First-principles data

crystal & symmetry & system & theory & remark & result \\
\hline
gaseous IrCp(CO)2 & - & name: dicarbonyl(cyclopentadienyl)iridium & G0W0@ωB97X-D3(BJ)//ωB97X-D3(BJ) & not checked against measurements & binding energy of occupied level 13, counted from the highest, with levels of like energy grouped 18.3 eV; binding energy of occupied level 14, counted from the highest, with levels of like energy grouped 18.5 eV; binding energy of occupied level 15, counted from the highest, with levels of like energy grouped 18.7 eV; binding energy of occupied level 16, counted from the highest, with levels of like energy grouped 19.0 eV; binding energy of occupied level 17, counted from the highest, with levels of like energy grouped 23.3 eV; binding energy of occupied level 18, counted from the highest, with levels of like energy grouped 27.8 eV \\
(0001) surface of β-Si3N4 with OH and NH coverages of 6.0 and 6.0 nm⁻² & - & N atom (in C11H24N3Zr; bonded to H, 2 C and Zr) of reacted ZrCp(NMe2)3 (turned into C11H24N3Zr (with H from the slab, on O)), 0.67 nm⁻² coverage & r2SCAN on r2SCAN+rVV10 geometries & the surface is metastable, as it has a lower form; other products may be lower & ground-state Bader charge of N -1.20 e; Bader charge of N with the core hole (hole charge included) -1.21 e; core-hole-induced increase in the adsorbate's Bader electron count (overestimates CT) 0.08 \\
MgO in the rock-salt structure with Be occupying 6 of the 16 Mg sites in the cell & - & space group P1, fully optimized lattice, most stable atomic arrangement found & DFT-PBEsol & not checked against measurements; the rock-salt cell is probably only metastable; the rock-salt cell is far from its ideal form & ω_min of the optical phonons at Γ (32-atom cell, nonanalytic term excluded) 99 cm⁻¹ \\
orthorhombic NiSi & No. 62 & V_Si–O complex, oxygen with 1 Si and 3 Ni in its coordination shell & DFT-r2SCAN & - & d_min(O-Si) 1.73 angstrom; d_min(O-Ni) 1.98 angstrom; off-center displacement of O from the vacancy at the nearest ideal Si site 1.44 angstrom \\
rock-salt TaC & - & vacancy-mediated Au diffusion on the Ta sublattice, path: the lowest for long-range travel & DFT-r2SCAN & a rival form or path lies close; not checked against measurements & activation volume for migration (positive when the barrier increases with pressure) 3.2 Å^3; minimum ∂Em/∂ε_biax over orientations, (001) plane, tensile strain positive -167 meV/%; maximum ∂Em/∂ε_biax over orientations, (001) plane, tensile strain positive -48 meV/%; minimum strain derivative of the migration barrier over orientations, uniaxial stress along [100] (tensile strain positive) -98 meV/%; (∂Em/∂ε)_max over orientations, uniaxial stress along [100], tension positive 4 meV/% \\
TaB2 & P6/mmm & Cr migration by the interstitial mechanism & optB86b-vdW on r2SCAN geometries & not checked against measurements & migration barrier within the (001) plane 2.21 eV; migration barrier in all three dimensions 2.90 eV; transition-state solution energy of Cr, highest saddle, vs. elemental bulk Cr 8.61 eV; true interstitial energy above the ground-state configuration on a host lattice site 1.60 eV; migration barrier for purely interstitial diffusion, without occupying a host lattice site 0.61 eV \\
ZrCp(NMe2)3 adsorbed on hydroxylated monoclinic HfO2(001), with 7.6 bridging OH per nm² & - & molecularly adsorbed at 0.95 per nm² & ωB97M-V//r2SCAN+rVV10 & not checked against measurements; at best metastable, as a reacted form is lower in r2SCAN+rVV10 & adsorption energy, defined as E(adsorbate/surface) − E(surface) − E(free adsorbate) -1.61 eV \\
*CH2C(O)O → *CHC(O)O + *H over Rh(100) & - & - & harmonic transition-state theory on optB88-vdW//rev-vdW-DF2 & the same calculation in rev-vdW-DF2 missed its lab check on barriers & decadic logarithm of the forward rate coefficient in s⁻¹ at 200 °C 6.2; decadic logarithm of the forward rate coefficient in s⁻¹ at 300 °C 7.5; decadic logarithm of the forward rate coefficient in s⁻¹ at 400 °C 8.4; log10 kb (s⁻¹ per site, unit coverages) at 300 °C 7.6 \\
amorphous In-Ga-Zn oxide (In:Ga:Zn = 1:1:2) & - & Zn atom (bonded to 4 O; 3.35 Å from the defect) at interstitial H (charge -1; as a hydroxyl; nearest metals Zn at 2.5 Å, Ga at 2.5 Å, Zn at 2.6 Å, Ga at 2.7 Å and Zn at 2.8 Å) & LAK on r2SCAN geometries & such values missed their lab check; a learned potential made the glass; metals trap two of the electrons, and in HSE06 such forms are almost never as stable as charge +1; includes a lasting rearrangement of the glass & ⁶⁷Zn quadrupolar coupling constant C_Q -20.4 MHz \\
h-BN & - & Si–Al defect pair (Si_B–Al_B), at the measured lattice, charge 0, spin 1/2, about C1 symmetry, nucleus: N with 2 B at 1.42 to 1.44 Å and 1 Si at 1.70 Å, 1.7 Å from the atom with the most spin & DD-PBE0 on HSE06 geometries & - & ¹⁴N isotropic hyperfine coupling constant 20.8 MHz; dipolar hyperfine coupling T of ¹⁴N (A∥ = A_iso + 2T) 2.75 MHz; ¹⁴N quadrupole coupling constant e²qQ/h -1.01 MHz; Voronoi spin population of the atom 0.051 electrons \\
cleavage of iodine from surface-bound SiIOH, with SiOH and I both staying adsorbed, on Mo5Si3(110) terminated by silicon & - & - & rev-vdW-DF2 & - & Si-I bond length in the transition state (breaking bond) 2.82 angstrom; magnitude of the imaginary frequency at the transition state in the rigid-slab approximation 64 cm⁻¹; net atomic Bader charges summed over the adsorbate in the transition state -0.25 e; ZPE difference between transition state and initial state -0.02 eV \\
AlN & - & S–B defect pair (S_N–B_Al), charge +1, atom: B with 3 N at 1.60 Å and 1 S at 2.06 Å, part of the defect & PBEsol ΔSCF on r2SCAN geometries & such values missed their lab check, which had only other elements & B 1s binding energy minus that of boron substituting for aluminum in charge state 0 0.47 eV \\
Ge(100)-(2×1) with 0.5 ML OH and 0.5 ML H (one of each on every dimer, OH all on one side of the row) & - & band of the Hf-N stretch of N bonded to two C and Hf (mixed with the rock of CH3 bonded to N; symmetric N-C stretch of CH3 bonded to N; 2 modes per cell) at the reacting site after the step O-H* + Hf(NMe2)4 → O-Hf(NMe2)3* + HNMe2, lateral cell size 1.3 nm² & DFT-PBEsol & not checked against measurements; another conformer than in r2SCAN+rVV10; the product may have lower forms; rough, from few k-points & infrared intensity per cell, sum of the two in-plane polarizations 120 km/mol \\
indium gallium oxide (amorphous, 1 In per 5 Ga) & - & Ga atom (bonded to 4 O; 3.61 Å from the defect) at an O vacancy with one H 2.2 Å away (charge -1; as H on metal; the missing O was bonded to 3 Ga; the metals nearest to the vacant site are Ga at 1.5 Å, Ga at 1.6 Å, Ga at 2.2 Å, In at 3.2 Å and Ga at 3.4 Å) & HSE06 on r2SCAN geometries & such values missed their lab check; a learned potential made the glass; metals trap two of the electrons, and in HSE06 such forms are almost never as stable as charge +1 & ⁷¹Ga quadrupole coupling constant (C_Q) 24.1 MHz \\
clean bixbyite In2O3(111) surface & - & C atom (bonded to 3 H and Si; C-Si 1.88 Å; one of 2 alike) of intact adsorbed SiMe3(NMe2), 0.56 nm⁻² coverage & r2SCAN ΔSCF on r2SCAN+rVV10 geometries & not checked against measurements & EB(C 1s) − EB(C 1s of C bonded to 3 H and one Si in SiMe3(NMe2) gas) 0.20 eV; initial-state contribution to the C 1s core-level shift relative to C bonded to 3 H and Si in gas-phase SiMe3(NMe2) 1.08 eV; relaxation contribution to the C 1s XPS chemical shift (referenced to C with 3 H and one Si as bonded neighbors in TMSDMA vapor) -0.88 eV \\
wurtzite AlN(0001) capacitor with Ru(0001) electrodes under short-circuit boundary conditions & - & 8 cation planes thick, hcp Ru strained to fit the film, abrupt single-domain model, with 2/3 N added for each outermost cation at its top interface, polarized away from the top interface & r2SCAN+rVV10 & not checked against measurements; includes any change in the interface's reconstruction & formation energy with respect to the stoichiometric interface and N2 at 0 K, without corrections 0.42 eV per N added \\
gaseous GaF3(C2H4) & - & name: (ethylene)trifluorogallium & binary-encounter-Bethe (BEB) theory on Hartree-Fock orbitals with an ωB97M-V threshold & this method missed its lab check & peak electron-impact TICS 9.56 Å² \\
the aqueous equilibrium [Ba(H2O)9]²⁺ + C3H2O4²⁻ ⇌ [Ba(C3H2O4)(H2O)8] + H2O & - & ligand, in any protonation state: malonate & LC-ωPBE-D3(BJ)/SMD//B3LYP-D4 with no outer waters & the same calculation in ωB97M-V/SMD missed its lab check; the method's mean absolute error on like measurements is 10.4 log units & decadic logarithm of the complexation constant at 25 °C 3.4 \\
transition state of the gas-phase silylation MoO2(acac)2 + SiHCl3 → MoO2(SiCl3)(acac) + Hacac & - & singlet path; Hacac: acetylacetone (enol), acac: acetylacetonate & ωB97X-D3(BJ) & - & breaking Mo–O bond length 2.04 angstrom; Mayer bond order (MBO) of the Mo–O bond being broken 0.56; breaking H–Si bond length 1.79 angstrom; Mayer bond order (MBO) of the H–Si bond being broken 0.43; forming Mo–Si bond length 2.87 angstrom; BO_Mayer(Mo–Si) of the forming bond 0.45 \\
cubic TaN & No. 225 & isolated 0.78 nm thick (110) slab, thickness of 5 atomic planes & PBEsol on rescaled r2SCAN geometries & this method missed its lab check on elements' work functions & workfunction ϕ 4.14 eV \\
amorphous In-Ga-Zn-O (In:Ga:Zn = 1:4:1) & - & Ga atom (bonded to 4 O at 1.83 to 1.89 Å) (the lower in coupling of 2 such), quenched sample no. 3, free of defects & LAK on r2SCAN geometries & such values missed their lab check; a learned potential made the glass & ⁷¹Ga quadrupole coupling constant (C_Q) -18.4 MHz \\
solid Ca(C9H10BN6)2 (C9H10BN6 has SMILES c1cnn([BH-](n2cccn2)n2cccn2)c1) & - & hypothetical molecular crystal, P21/c, primitive cell containing 4 f.u., structure prototype: the Sr analog & PBE0-D4//rev-vdW-DF2 & the same calculation in rev-vdW-DF2 missed its lab check on differences between like compounds & enthalpy change on sublimation at 298 K 149.7 kJ mol⁻¹ \\
amorphous In-Ga-Zn oxide (In:Ga:Zn = 1:2:1) & - & Zn atom (bonded to 4 O at 1.93 to 1.98 Å) (the higher in coupling of 2 such), defect-free, quenched sample 7 & r2SCAN with semicore states & such values missed their lab check; a learned potential made the glass & ⁶⁷Zn quadrupolar coupling constant C_Q 10.4 MHz \\
2H-WS2 (P63/mmc) with a substitutional C_S density of 7.7×10²⁰ cm⁻³ (2.08% of the S sublattice) & - & layered bulk crystal, periodic neutral dopants, pristine r2SCAN+rVV10 cell, no SOC & r2SCAN on r2SCAN+rVV10 geometries & not checked against measurements & conduction valley energy at k = K + 0.25(H − K) relative to the CBM in the undoped host 0.169 eV; change on doping in the energy of the conduction valley at 0.25 of the way from K to H relative to the band edge -0.088 eV \\